DFT results

r2SCAN+U predicts that Ag₃Mn(PO₄)₂ [P-1] has a distance to the next valence band of its spin of 0.03 eV.
r2SCAN+U+rVV10 predicts that CoPd₂O₆ [P-31m] has a distance to the next valence band of its spin of 0.06 eV.
r2SCAN+rVV10 gives RbFeS₂ [C2/c] a distance to the next valence band of its spin of 0.20 eV.
r2SCAN predicts that Y₃RuO₇ [Amm2] has a distance to the next valence band of its spin of 0.02 eV.
r2SCAN predicts that NaIrF₅ [C2/c] has a distance to the next valence band of its spin of 0.42 eV.
r2SCAN+U gives LiMn3Ti2O10 [P1] a distance to the next valence band of its spin of 0.21 eV.
r2SCAN+U gives Li₂VCl₄ [Cmmm] a distance to the next valence band of its spin of 0.00 eV.
r2SCAN+U predicts that NiInGaO₄ [Imma] has a distance to the next valence band of its spin of 0.20 eV.
r2SCAN+U predicts that CrP2O7 [P-1] has a distance to the next valence band of its spin of 0.00 eV.
r2SCAN+U gives NaFeP2O6F2 [P21/c] a distance to the next valence band of its spin of 0.00 eV.
r2SCAN gives NaGeOsO₅ [C2/c] a distance to the next valence band of its spin of 0.00 eV.
r2SCAN predicts that KCuPO₄ [Cmce] has a distance to the next valence band of its spin of 0.00 eV.
r2SCAN+rVV10 predicts that CsPu2Br6 [C2/m] has a distance to the next valence band of its spin of 0.39 eV.
r2SCAN gives AgCd₂(PO₄)₂ [P-1] a distance to the next valence band of its spin of 0.67 eV.
r2SCAN predicts that KCo₂Se₂ [I4/mmm] has a distance to the next valence band of its spin of 0.09 eV.
r2SCAN+rVV10 predicts that MnFeTe₂ [P-4m2] has a distance to the next valence band of its spin of 0.01 eV.